When P21/c HfO2 with 3.12% of the cations replaced by Ba, charge-balanced by O vacancies at 1.56% site concentration (εxx = εyy = +1% referred to the polar phase's (001) plane, this phase's own lowest-energy orientation, one SQS realization, Hf31BaO63) is calculated with r2SCAN+rVV10, the Ba effective coordination number is 5.8, the average first-shell bond length of Ba is 2.553 Å, the Hf effective coordination number is 6.6, the average first-shell bond length of Hf is 2.131 Å, the O effective coordination number is 3.4 and the average first-shell bond length of O is 2.133 Å.